First-principles data

LDA run on a (111) superlattice of rock-salt MgO and ZnO, 1 and 1 cation planes in turn, stress-free, space group R-3m, pseudocubic axes a ≤ b ≤ c, single domain at 0 K and fixed strain (remark: not checked against measurements; r2SCAN+rVV10 misses the rise in permittivity seen in real (Be,Mg)O films) finished: relative permittivity perpendicular to the layers, evaluated between ±1 MV/cm = 13.6, out-of-plane ΔP at E = 1 MV/cm = 1.11 μC/cm2, stored energy density at an out-of-plane field of 1 MV/cm = 0.56 J/cm³